First-principles data

YGeS in P4/nmm, No. 129, (101)-oriented surface, 17.2 Å thick | mBEEF | work function: 4.5 eV
Cu2PtC6N8H6 in P-3m1 | r2SCAN+D3(BJ) | lattice constant a: 7.718 Å | lattice constant c: 5.751 Å
SrIr2Si2 in I4/mmm, No. 139, (100)-oriented surface, 8.2 Å thick | r²SCAN | mean distance to the nearest neighbour: 2.489 Å | distance between the film's outermost nuclei: 7.028 Å | shortest distance between two atoms: 2.270 Å
VRu3Si2 in P4/mmm, No. 123, neutral Ru-on-vanadium antisite, supercell size: 24 atoms, reference: pure elements | HSE06 (remark: doubtful: it includes the strain energy of another functional's geometry) | formation energy: 1.4 eV